DFT results

Calculations on an O atom (bonded to 2 In and 2 Zn; 3.97 Å from the defect) at an O vacancy (charge 0; the missing O was bonded to 1 Ga and 2 Zn; nearest metals Ga at 1.6 Å, Zn at 1.7 Å, Zn at 2.1 Å, Zn at 2.9 Å and Ga at 3.0 Å) in reduced-density amorphous InGaZnO4 (ρ = 5.24 g cm⁻³) with DFT (r2SCAN) (remark: such values missed their lab check; a learned potential made the glass; includes a lasting rearrangement of the glass) yield a quadrupole coupling C_Q of ¹⁷O of -1.15 MHz and a field-gradient asymmetry η of 0.53.